Na<sub>2</sub>MgH<sub>4</sub> in No. 139 | MACE-MPA-0 (machine-learned potential) | lowest optical-branch frequency at the BZ center (negative for an imaginary mode): 91.71 1/cm
Y<sub>2</sub>ScInN<sub>4</sub> in No. 12 | GGA-PBEsol | lowest optical-branch frequency at the BZ center (negative for an imaginary mode): 110.5 1/cm | mean clamped-ion dielectric constant: 9.529 | n<sub>avg</sub> (long-wavelength limit, mean over directions): 3.087
TiTa<sub>2</sub>Mo in No. 123 | PET-OMat-S (machine-learned potential) | lowest optical-branch frequency at the BZ center (negative for an imaginary mode): 87.38 1/cm
Pt<sub>3</sub>Ga<sub>2</sub> in No. 164 | PET-MAD-S 1.6 (machine-learned potential) (remark: doubtful: this method may have relaxed the cell to another structure than the given one) | lowest optical-branch frequency at the BZ center (negative for an imaginary mode): 73.16 1/cm